Calculated properties

crystal & theory & shortest nearest-neighbour distance across the interface [angstrom] & interface dipole Δ [eV] \\
\hline
film of LaSe (100) [Fm$\bar{3}$m] on CdZnTe$_{2}$ (100) [P$\bar{4}$m2] [zincblende (110)] & r2SCAN+rVV10 & 3.06 & -1.79 \\
film of Nb$_{2}$AlC (0001) [P6$_{3}$/mmc] on AlInP$_{2}$ (112) [P$\bar{4}$m2] [zincblende (110)], fit 3 & r2SCAN+rVV10 & 2.50 & 0.509 \\